r2SCAN gives V_Pd× in Sc-Pd-Ag compound Sc3PdAg2 (P4/mmm) (24-atom cell) a mean outward displacement of first-shell atoms from the defect site of -0.025 Å and a maximum change in position of a host atom of 0.026 Å.

r2SCAN gives V_Ni× (8-fold site) in Sc-Ni-Sn compound Sc2Ni3Sn2 (R3m) (28-atom cell) (remark: doubtful: a label or description may not fit the structure that was computed) a mean outward displacement of first-shell atoms from the defect site of -0.034 Å.